First-principles data

| Compound | Symmetry | Case | Method | Remark | Result |
|---|---|---|---|---|---|
| beta-gallia | C2/m | K-for-Ga substitution, charge -1, spin 1/2, on the Ga site with 6 O at a mean 2.00 Å, about C1 symmetry, nucleus: O with 3 Ga at 1.85 to 1.97 Å, 2.5 Å from the atom with the most spin | r²SCAN on HSE06 geometries | this charge is never the stable one; in a test radical the isotropic part was over 25% off the all-electron value | isotropic ¹⁷O hyperfine coupling a -40.2 MHz; axial ¹⁷O hyperfine coupling b (A∥ = a + 2b) -26.4 MHz |
| α-cristobalite SiO2(101) surface with 4.9 single silanol groups per nm² | - | O atom (in C4H13N2O3Si; bonded to O and C) of the adsorbed product of the step O-SiH(NMe2)2* + O3 → O-SiH(NMe2)(NMeCH2-OOOH)* (earlier: SiH(NMe2)3 binds at O-H and loses NMe2 as HNMe2), surface coverage 0.61 nm⁻² | PBEsol ΔSCF on r²SCAN+rVV10 geometries | not checked against measurements; the product may have lower forms; less sure, as electrons probably drifted into a level that the hole pulls down | core-level O 1s binding-energy shift (relative to O bonded to O in gaseous O3) -2.87 eV |
| ferroelectric Pca2_1 ZrO2(001) film sandwiched between Ti-terminated TiN(111) electrodes under short-circuit conditions | - | 8 cation planes thick, rock-salt TiN strained to fit the film, abrupt single-domain model, polarization counted from cubic fluorite, with 1/2 H added for each outermost cation at its top interface | r²SCAN+rVV10 | not checked against measurements; a band edge is near the Fermi level in r2SCAN+rVV10, so carriers may spill into the film; electrons in the film probably pin an interface's barrier; such voltages were far off in lab checks, mostly with the wrong sign | built-in voltage (top electron barrier minus bottom, at zero displacement field) 0.11 V |
| gaseous Nb(CH3N(CH3)NH)I4 | - | - | ωB97X-D3(BJ) | - | dipole moment 7.42 D |
| Au diffusion along the coincidence interface between Ir (111) and the O-terminated (0001) face of α-quartz SiO2 | - | coincidence-site match of 13:4 surface cells, θ = 13.9°, SiO2 strain -0.4%, -0.4% | r2SCAN meta-GGA | this method missed its lab check; an idealized interface | migration barrier of the pair of substitutional Au and a vacancy on Ir sites (along [-101]) 3.16 eV; migration barrier of the pair of substitutional Au and a vacancy on Ir sites (along [1-21]) 3.16 eV |
| bare monoclinic WO3(001) slab | - | recoil ejection of WO from the surface, WO given 13.67 eV along the outward surface normal as one unit, bound by 5 W-O bonds, W 1.65 Å beneath the top atom, 1.08 nm² cell, T = 0 K, one MD run, leaving fragment counted as the kicked atoms and any ligands that stayed on them, without those that detached | r²SCAN molecular dynamics | may be off, as the trajectory didn't conserve energy well | greatest force pulling the departing fragment back 8.29 eV/Å; rise of the departing fragment at the greatest force 0.95 Å |
| low-density non-crystalline InGaZnO4 (mass density 5.24 g/cm³) | - | 8 O atoms (those within 4 Å of the defect) at an O vacancy (charge 0; the missing O was bonded to 2 Ga and 1 Zn; nearest metals Ga at 1.3 Å, Ga at 1.5 Å, Zn at 3.1 Å, Ga at 3.9 Å and In at 3.9 Å) | r2SCAN meta-GGA | not checked against measurements; a learned potential made the glass | mean initial-state O 1s binding-energy shift (relative to the same atoms without the defect) -0.04 eV |
| SiH3Cl surface species on the silicon termination of C54-TiSi2(111) with N(CH3)2 preadsorbed at an areal density of 3.7 nm⁻² | - | supercell area of 1.36 nm² | optB88-vdW//rev-vdW-DF2 | the same calculation in rev-vdW-DF2 missed its lab check on clean surfaces; an adsorbed state may be short-lived; it may split as it lands; a pose with a barely broken bond is lower | change in adsorption energy from the clean surface (positive if weaker) -0.05 eV |